## CaScTaPt2 [I-4m2]
PBEsol results
density of states within about 0.2 eV of the Fermi energy: 0.554 states/eV per atom
arithmetic mean of the Voigt and Reuss shear moduli: 40.39 GPa
Hill-averaged Young's modulus: 109.3 GPa
single-crystal elastic constant C11: 195.7 GPa
single-crystal elastic constant C12: 78.24 GPa
single-crystal elastic constant C13: 100.8 GPa

## Ti$_{2}$TaAl$_{3}$ [#47]
r²SCAN-L results
ΔE$_{f}$: -0.39 eV per atom

## BaMgAsBr [#129], +1% biaxial strain in the (110) plane
r2SCAN results
strain along the (110) plane normal: -0.502 %

## AgCu$_{2}$AsTe$_{4}$ [#121]
optB88-vdW results
remark: doubtful: it includes the strain energy of another functional's geometry
ΔE$_{f}$: 0.01 eV per atom

## Cu$_{3}$Al [#139]
PET-OMat-S (machine-learned potential) results
ΔE$_{f}$: -0.19 eV per atom
expt.: Cu3Al (phase not stated): formation enthalpy -16.8 kcal/mol (298 K)

## ordered In$_{0.8}$Ga$_{0.2}$Sb [#82]
HSE06 results
V/N: 33.8 Å3/atom

## In2PBi [R3m], on the lattice of In2PSb
r2SCAN results
remark: doubtful: differences from other cells or methods may come from unequal k-meshes, smearings or other settings; without LO-TO splitting
highest optical phonon frequency at Γ: 324 cm-1

## HgCd$_{2}$SSe$_{2}$ [#156], on the lattice of HgZn2SSe2
PBEsol results
remark: doubtful: the gap is so narrow that the bands may be crossed or inverted
calculated smallest direct gap: 0.074 eV

## MoMn$_{5}$ [#12]
PBEsol results
calculated band-gap energy: 0.00 eV

## Ba2Ga3Si [P-6m2]
r2SCAN results
V/N: 27.8 Å3/atom

## Pb$_{2}$GaNbO$_{6}$ [#123]
PBEsol results
ΔE$_{f}$: -1.95 eV per atom

## GaAl2NP2 [Imm2], at 3 GPa
PBEsol+D3(BJ) results
V/N: 16.1 Å3/atom

## AgCu2Pt [P-6m2]
HSE06 results
calculated band-gap energy: 0.00 eV

## EuIr$_{3}$B$_{2}$ [#191]
PET-OMat-S (machine-learned potential) results
single-crystal elastic constant C44: 124.4 GPa
isotropic Poisson ratio (VRH): 0.266
longitudinal sound velocity v$_{l}$ (polycrystalline): 5.100 km/s
transverse sound velocity v$_{t}$ of the polycrystalline aggregate: 2.881 km/s
Debye temperature Θ$_{D}$ from the average sound velocity: 398.2 K

## WAu$_{4}$ [#166]
EAM (force field) results
arithmetic mean of the Voigt and Reuss shear moduli: 30.72 GPa
Hill-averaged Young's modulus: 86.81 GPa
single-crystal elastic constant C11: 230.8 GPa
single-crystal elastic constant C12: 150.2 GPa
single-crystal elastic constant C13: 129.2 GPa
single-crystal elastic constant C33: 222.2 GPa

## FrRb$_{2}$TaO$_{4}$ [#121]
mBJ results
m$_{e}$*: 0.53 m0

## ScRu$_{3}$B$_{2}$ [#191]
PET-OMat-S (machine-learned potential) results
V/N: 12.7 Å3/atom

## CaSnTe$_{2}$ [#123]
HLE16 results
remark: doubtful
mean electronic dielectric constant ε$_{∞}$: 16.67
isotropically averaged refractive index n(λ → ∞): 4.082

## Mg$_{6}$RhAg [#139]
HISS+SOC results
density of states within about 0.2 eV of the Fermi energy: 0.251 states/eV per atom

## Mg2Zn3Se5 [I-4m2]
HSE06 results
calculated smallest direct gap: 2.797 eV

## KICl$_{2}$ [#194]
LDA results
calculated smallest direct gap: 1.756 eV

## SrZn$_{2}$ [#141]
HSE06 results
ΔE$_{f}$: -0.20 eV per atom

## ordered BaTeSe$_{0.5}$S$_{0.5}$ [#1], -2.4% biaxial strain in the (001) plane
vdW-DF results
V/N: 38.5 Å3/atom

## Ba$_{4}$Pt$_{2}$ZnCuSb$_{4}$ [#44], -2% uniaxial strain along [001]
HSE06 results
density of states within about 0.4 eV of the Fermi energy: 0.135 states/eV per atom
E(ε) − E(0): 3.394 meV/atom
σ (uniaxial, tension positive): -1.889 GPa